Rh6RuTe8 (space group P-3m1), (02-21) surface; r2SCAN+rVV10; surface formation energy: 0.8 J/m²
TiMo3C4 (201) surface (space group Pm); r²SCAN; surface formation energy: 2.3 J/m²
Ga2Hf5N3 (10-11) surface (space group R-3m); r²SCAN; surface formation energy: 1.9 J/m²
Ba3Y4O9 (01-12) surface (space group R32); r²SCAN (remark: perhaps lowered by a distortion); surface formation energy: 0.9 J/m²
Li3MgBeAl7Sb4Te8 (010) surface (space group P1); r2SCAN+rVV10; surface formation energy: 0.4 J/m²
perovskite YVO3 (010) surface (space group Pnma); r²SCAN; surface formation energy: 1.5 J/m²
Rh2Sn3S3 (space group R-3), (31-42) surface; r2SCAN+rVV10; surface formation energy: 1.2 J/m²
B2 HfRh (211) surface; r²SCAN; surface formation energy: 1.8 J/m²
FePd2 (01-11) surface (space group P-3m1); r²SCAN; surface formation energy: 1.5 J/m²
BaTiW29Al4Ge2B32 (001) surface (space group Cmmm); r²SCAN; surface formation energy: 0.9 J/m²
ordered In0.5Al0.5N (210) surface (space group Pna21); r2SCAN+rVV10; surface formation energy: 2.1 J/m²
KLiTlMgSbSe4 (11-20) surface (space group R3m); r2SCAN+rVV10; surface formation energy: 0.5 J/m²
GeSiS3 (100) surface (space group P21/c); r²SCAN; surface formation energy: 0.0 J/m²
half-Heusler NiZnSb (100) surface, spin-paired calculation; r²SCAN; surface formation energy: 1.2 J/m²
monoclinic double perovskite strontium yttrium niobate (112) surface; r²SCAN; surface formation energy: 1.2 J/m²
MgSO4 (magnesium sulphate) (space group I-4), (100) surface; r²SCAN; surface formation energy: 0.5 J/m²
Pr3Si2 (0001) surface (space group R-3); PBEsol; surface formation energy: 1.0 J/m²
LiCa2ICl4 (001) surface (space group P-1); r²SCAN; surface formation energy: 0.0 J/m²
CsSn2Br5 (213) surface (space group I4/mcm); r2SCAN+rVV10; surface formation energy: 0.2 J/m²
Dy15Mg2I16Cl31 (001) surface (space group P1); r2SCAN+rVV10; surface formation energy: 0.1 J/m²
RbBaTaO4 (001) surface (space group P4/nmm); r2SCAN+rVV10; surface formation energy: 0.3 J/m²
LuIr2Ge2 (001) surface (space group P4/nmm); r²SCAN (remark: perhaps lowered by a distortion); surface formation energy: 1.6 J/m²
Ir4Si3As2Te3 (101) surface (space group C2); r2SCAN+rVV10; surface formation energy: 1.5 J/m²
YNi4Si (131) surface (space group Cmmm), spin-paired calculation; r²SCAN; surface formation energy: 2.0 J/m²
Ni2PtSi6 (010) surface (space group Immm), spin-paired calculation; LDA; surface formation energy: 1.2 J/m²
GdSb8(BF3)2(BF4)5F38 (space group Cm), (010) surface; r2SCAN+rVV10 (remark: perhaps lowered by a distortion); surface formation energy: 0.2 J/m²
Hf8C2O (100) surface (space group C2/m); r²SCAN; surface formation energy: 2.1 J/m²
Ir2ZrAl (111) surface (space group P4/mmm); r²SCAN; surface formation energy: 1.7 J/m²
La3GaN (110) surface (space group Pm-3m); r²SCAN; surface formation energy: 0.9 J/m²
MnIrTe (space group F-43m), (211) surface; r²SCAN; surface formation energy: 1.1 J/m²
TiNiCu (space group I4mm), (110) surface, no spin; r²SCAN; surface formation energy: 1.9 J/m²
Ag2CrGe8Te11 (space group P1), (010) surface; r²SCAN; surface formation energy: 0.3 J/m²